Simulation summary

Formula	Case	Functional	Remark	Change in standard Gibbs free energy at 25 °C [kJ mol⁻¹]
aqueous conversion of [Fe(C3H3O4)(H2O)5]⁺ (octahedral, quintet, ligand bound by 1 carboxyl O, protonated at carboxyl O) to [Fe(C3H3O4)(H2O)4]⁺ (octahedral, quintet, ligand bound by 2 carboxyl O, protonated at carboxyl O)	balanced by liquid water; ligand, in any protonation state: malonate	ωB97M-V/SMD//B3LYP-D4 with no outer waters	not checked against measurements	-4.9
aqueous conversion of [TeO2(C2H4NO2)(OH)3]²⁻ (octahedral, singlet, ligand bound by 1 amine N) to [TeO3(C2H4NO2)(OH)]²⁻ (trigonal bipyramidal, singlet, ligand bound by 1 amine N)	balanced by liquid water; ligand, in any protonation state: glycinate	LC-ωPBE-D3(BJ)/SMD//B3LYP-D4 with no outer waters	not checked against measurements	-0.1
aqueous conversion of [Ba(C2H4NO2)(H2O)8]⁺ (capped square antiprismatic, singlet, ligand bound by 1 carboxyl O) to [Ba(C2H4NO2)(H2O)6]⁺ (capped trigonal prismatic, singlet, ligand bound by 1 carboxyl O)	balanced by liquid water; ligand, in any protonation state: glycinate	LC-ωPBE-D3(BJ)/SMD//B3LYP-D4 with no outer waters	not checked against measurements	-14.4
aqueous conversion of [Pb(H2PO4)2(H2O)3] (roughly square pyramidal, singlet, ligand bound by 2 phosphoryl O, protonated at phosphoryl O ×4) to [Pb(H2PO4)2(H2O)2] (seesaw, singlet, ligand bound by 2 phosphoryl O, protonated at phosphoryl O ×4)	balanced by liquid water; ligand, in any protonation state: phosphate	r²SCAN-D4/SMD//B3LYP-D4 with no outer waters	not checked against measurements	-10.1
the aqueous conversion of [Ca(C6H6O7)(H2O)5] (dodecahedral, singlet, ligand bound by 1 alcohol OH and 2 carboxyl O, protonated at carboxyl O and coordinated alcohol O) to [Ca(C6H6O7)(H2O)7] (dodecahedral, singlet, ligand bound by 1 carboxyl O, protonated at alcohol O and carboxyl O)	balanced by liquid water; ligand, in any protonation state: citrate	ωB97M-V/SMD//B3LYP-D4 with 12 explicit outer waters and a learned potential's vibrations	not checked against measurements; unsure by about 10 kJ/mol	26.0
aqueous conversion of [Co(C7H4O3)(H2O)4] (octahedral, quartet, ligand bound by 1 carboxyl O and 1 phenolic O) to [Co(C7H4O3)(H2O)3] (trigonal bipyramidal, quartet, ligand bound by 1 carboxyl O and 1 phenolic O)	balanced by liquid water; ligand, in any protonation state: salicylate	r²SCAN-D4/SMD//B3LYP-D4 with no outer waters	not checked against measurements	9.1
aqueous conversion of [La(C6H4O2)(OH)(H2O)4] (distorted pentagonal bipyramidal, singlet, ligand bound by 2 phenolic O) to [La(C6H4O2)(OH)(H2O)3] (trigonal prismatic, singlet, ligand bound by 2 phenolic O)	balanced by liquid water; ligand, in any protonation state: catecholate	r²SCAN-D4/SMD//B3LYP-D4 with no outer waters	not checked against measurements	-8.0
the aqueous conversion of [Zr(C5H8NO2)(OH)3(H2O)] (distorted octahedral, singlet, ligand bound by 1 amine N and 1 carboxyl O) to [Zr(C5H8NO2)(OH)3(H2O)2] (pentagonal bipyramidal, singlet, ligand bound by 1 amine N and 1 carboxyl O)	balanced by liquid water; ligand, in any protonation state: L-prolinate	ωB97M-V/SMD//B3LYP-D4 with no outer waters	not checked against measurements	27.7
aqueous conversion of [Au(C3H3O4)(H2O)3]²⁺ (square planar, singlet, ligand bound by 1 carboxyl O, protonated at carboxyl O) to [Au(C3H4O4)(OH)(H2O)]²⁺ (square planar, singlet, ligand bound by 2 carboxyl O, protonated at carboxyl O ×2)	balanced by liquid water; ligand, in any protonation state: malonate	PBE0-D3(BJ)/SMD//B3LYP-D4 with no outer waters	not checked against measurements	7.6
the aqueous conversion of [Fe(C6H12NO4)(H2O)2]²⁺ (distorted octahedral, sextet, ligand bound by 2 alcohol OH, 1 amine N and 1 carboxyl O, protonated at coordinated alcohol O ×2) to [Fe(C6H13NO4)(OH)(H2O)3]²⁺ (octahedral, sextet, ligand bound by 1 alcohol OH and 1 carboxyl O, protonated at alcohol O, amine N and coordinated alcohol O)	balanced by liquid water; ligand, in any protonation state: bicinate	r²SCAN-D4/SMD//B3LYP-D4 with no outer waters	not checked against measurements	9.7
aqueous conversion of [CoI2(H2O)4] (octahedral, quartet) to [CoI2(H2O)3] (trigonal bipyramidal, quartet)	H₂O(l) used to balance the equation	PBE0-D3(BJ)/SMD//B3LYP-D4 with no outer waters	not checked against measurements	-2.5
aqueous conversion of [Ta(C2O4)2(OH)2(H2O)]⁻ (capped octahedral, singlet, ligand bound by 4 carboxyl O) to [Ta(C2O4)2(OH)2]⁻ (octahedral, singlet, ligand bound by 4 carboxyl O)	balanced by liquid water; ligand, in any protonation state: oxalate	ωB97M-V/SMD//B3LYP-D4 with 12 explicit outer waters and a learned potential's vibrations	not checked against measurements; unsure by about 10 kJ/mol	14.0
the aqueous conversion of [CrO3(H3PO4)] (tetrahedral, singlet, ligand bound by 1 phosphoryl O, protonated at phosphoryl O ×3) to [CrO2(H2PO4)(OH)] (tetrahedral, singlet, ligand bound by 1 phosphoryl O, protonated at phosphoryl O ×2)	balanced by liquid water; ligand, in any protonation state: phosphate	r²SCAN-D4/SMD//B3LYP-D4 with no outer waters	not checked against measurements	4.0
aqueous conversion of [Ru(C2H6NO)(C2H7NO)(H2O)2]²⁺ (octahedral, doublet, ligand bound by 1 alcohol O, 1 alcohol OH and 2 amine N, protonated at coordinated alcohol O) to [Ru(C2H6NO)(C2H7NO)(H2O)3]²⁺ (octahedral, doublet, ligand bound by 1 alcohol O and 2 amine N, protonated at alcohol O)	balanced by liquid water; ligand, in any protonation state: ethanolamine	LC-ωPBE-D3(BJ)/SMD//B3LYP-D4 with no outer waters	not checked against measurements	30.3
aqueous conversion of [Fe(C2H4NO2)2(H2O)2] (octahedral, quintet, ligand bound by 2 amine N and 2 carboxyl O) to [Fe(C2H4NO2)2(H2O)3] (octahedral, quintet, ligand bound by 2 amine N and 1 carboxyl O)	balanced by liquid water; ligand, in any protonation state: glycinate	PBE0-D3(BJ)/SMD//B3LYP-D4 with no outer waters	not checked against measurements	24.5
the aqueous conversion of [Fe(C8H4O4)(H2O)4]⁺ (octahedral, sextet, ligand bound by 2 carboxyl O) to [Fe(C8H5O4)(OH)(H2O)3]⁺ (octahedral, sextet, ligand bound by 2 carboxyl O, protonated at carboxyl O)	balanced by liquid water; ligand, in any protonation state: phthalate	ωB97M-V/SMD//B3LYP-D4 with no outer waters	not checked against measurements	10.4
the aqueous conversion of [Ta(C7H4O3)(OH)3(H2O)] (distorted octahedral, singlet, ligand bound by 1 carboxyl O and 1 phenolic O) to [Ta(C7H5O3)(OH)4(H2O)] (octahedral, singlet, ligand bound by 1 carboxyl O, protonated at phenolic O)	balanced by liquid water; ligand, in any protonation state: salicylate	ωB97M-V/SMD//B3LYP-D4 with no outer waters	not checked against measurements	18.6
aqueous conversion of [Ba(C2H5O7P2)(H2O)6]⁻ (distorted dodecahedral, singlet, ligand bound by 2 phosphoryl O, protonated at alcohol O and phosphoryl O) to [Ba(C2H5O7P2)(H2O)7]⁻ (capped square antiprismatic, singlet, ligand bound by 2 phosphoryl O, protonated at alcohol O and phosphoryl O)	balanced by liquid water; ligand, in any protonation state: 1-hydroxyethane-1,1-diphosphonate	LC-ωPBE-D3(BJ)/SMD//B3LYP-D4 with no outer waters	not checked against measurements	17.2
the aqueous conversion of [MoO3(C6H5O3)(OH)]²⁻ (distorted octahedral, singlet, ligand bound by 1 carbonyl O and 1 phenolic O) to [MoO3(C6H5O3)(OH)(H2O)]²⁻ (octahedral, singlet, ligand bound by 1 phenolic O)	balanced by liquid water; ligand, in any protonation state: maltolate	LC-ωPBE-D3(BJ)/SMD//B3LYP-D4 with no outer waters	not checked against measurements	19.8
the aqueous conversion of [Hf(C7H4O3)(OH)2(H2O)3] (distorted capped trigonal prismatic, singlet, ligand bound by 1 carboxyl O and 1 phenolic O) to [Hf(C7H5O3)(OH)3(H2O)] (octahedral, singlet, ligand bound by 2 carboxyl O, protonated at phenolic O)	balanced by liquid water; ligand, in any protonation state: salicylate	ωB97M-V/SMD//B3LYP-D4 with no outer waters	not checked against measurements	0.1
aqueous conversion of [Hf(C2H4NO2)(C2H5NO2)(OH)(H2O)3]²⁺ (pentagonal bipyramidal, singlet, ligand bound by 1 amine N and 2 carboxyl O, protonated at amine N) to [Hf(C2H4NO2)(C2H5NO2)(OH)(H2O)4]²⁺ (dodecahedral, singlet, ligand bound by 1 amine N and 2 carboxyl O, protonated at amine N)	balanced by liquid water; ligand, in any protonation state: glycinate	r²SCAN-D4/SMD//B3LYP-D4 with no outer waters	not checked against measurements	12.5
the aqueous conversion of [Ce(H2PO4)2(H2O)7]²⁺ (tricapped trigonal prismatic, singlet, ligand bound by 2 phosphoryl O, protonated at phosphoryl O ×4) to [Ce(H2PO4)(H3PO4)(OH)(H2O)5]²⁺ (dodecahedral, singlet, ligand bound by 2 phosphoryl O, protonated at phosphoryl O ×5)	balanced by liquid water; ligand, in any protonation state: phosphate	PBE0-D3(BJ)/SMD//B3LYP-D4 with no outer waters	not checked against measurements	-12.6
aqueous conversion of [La(C5H7O2)(OH)(H2O)4]⁺ (distorted pentagonal bipyramidal, singlet, ligand bound by 2 carbonyl O) to [La(C5H7O2)(OH)(H2O)2]⁺ (trigonal bipyramidal, singlet, ligand bound by 2 carbonyl O)	balanced by liquid water; ligand, in any protonation state: acetylacetonate	LC-ωPBE-D3(BJ)/SMD//B3LYP-D4 with no outer waters	not checked against measurements	-5.1
aqueous conversion of [AsO3(H3SiO4)]²⁻ (tetrahedral, singlet, ligand bound by 1 O, protonated at O ×3) to [AsO2(H2SiO4)(OH)]²⁻ (tetrahedral, singlet, ligand bound by 1 O, protonated at O ×2)	balanced by liquid water; ligand, in any protonation state: silicate	ωB97M-V/SMD//B3LYP-D4 with no outer waters	not checked against measurements	0.4
aqueous conversion of [VOF(OH)2(H2O)]⁻ (distorted trigonal bipyramidal, doublet) to [VOF(OH)2]⁻ (tetrahedral, doublet)	H₂O(l) used to balance the equation	ωB97M-V/SMD//B3LYP-D4 with no outer waters	not checked against measurements	15.8
aqueous conversion of [Cd(C2H4NO2)2(H2O)2] (distorted octahedral, singlet, ligand bound by 2 amine N and 2 carboxyl O) to [Cd(C2H4NO2)2] (tetrahedral, singlet, ligand bound by 2 amine N and 2 carboxyl O)	balanced by liquid water; ligand, in any protonation state: glycinate	r²SCAN-D4/SMD//B3LYP-D4 with no outer waters	not checked against measurements	12.5
aqueous conversion of [ZnBr2(H2O)2] (tetrahedral, singlet) to [ZnBr2(H2O)3] (trigonal bipyramidal, singlet)	H₂O(l) used to balance the equation	ωB97M-V/SMD//B3LYP-D4 with 12 explicit outer waters and a learned potential's vibrations	not checked against measurements; unsure by about 10 kJ/mol; a structure keeps a stray imaginary mode	15.0
aqueous conversion of [Hf(C2H3O2)2(OH)4]²⁻ (distorted pentagonal bipyramidal, singlet, ligand bound by 3 carboxyl O) to [Hf(C2H3O2)2(OH)4]²⁻ (octahedral, singlet, ligand bound by 2 carboxyl O)	ligand, in any protonation state: acetate	r²SCAN-D4/SMD//B3LYP-D4 with no outer waters	not checked against measurements	-6.8
aqueous conversion of [Ba(C6H5O7)(H2O)5]⁻ (distorted dodecahedral, singlet, ligand bound by 1 alcohol OH and 2 carboxyl O, protonated at coordinated alcohol O) to [Ba(C6H5O7)(H2O)6]⁻ (capped square antiprismatic, singlet, ligand bound by 3 carboxyl O, protonated at alcohol O)	balanced by liquid water; ligand, in any protonation state: citrate	LC-ωPBE-D3(BJ)/SMD//B3LYP-D4 with no outer waters	not checked against measurements	40.5
the aqueous conversion of [TiCl(OH)(H2O)4]⁺ (octahedral, doublet) to [TiCl(OH)(H2O)3]⁺ (trigonal bipyramidal, doublet)	balanced by liquid water	ωB97M-V/SMD//B3LYP-D4 with no outer waters	not checked against measurements	21.3
aqueous conversion of [Cu(NH2OH)3]⁺ (trigonal planar, singlet, ligand bound by 3 amine N, protonated at O on N ×3) to [Cu(NH2OH)3]⁺ (T-shaped, singlet, ligand bound by 1 O on N and 2 amine N, protonated at O on N ×2 and amine N)	ligand, in any protonation state: hydroxylamine	r²SCAN-D4/SMD//B3LYP-D4 with no outer waters	not checked against measurements	-0.9
aqueous conversion of [TaOF2(OH)2(H2O)]⁻ (octahedral, singlet) to [TaF2(OH)4]⁻ (octahedral, singlet)	H₂O(l) used to balance the equation	ωB97M-V/SMD//B3LYP-D4 with 12 explicit outer waters and a learned potential's vibrations	not checked against measurements; unsure by about 10 kJ/mol	14.0